Simulation summary

compound, space group, system, functional, remark, mass-weighted displacement ΔQ between the charge states (-1/-2) [amu^½ Å], largest displacement of an atom between the charge states (-1/-2) [Å]
monoclinic HfO2, P21/c, "Lu on Hf's site next to Lu on Hf's site, net spin 1 μB at charge -1 and 0 μB at charge -2, in a metastable form at charge -1", HISS, one charge is never the lowest (negative U); the pair isn't bound at some charges, 3.77, 0.18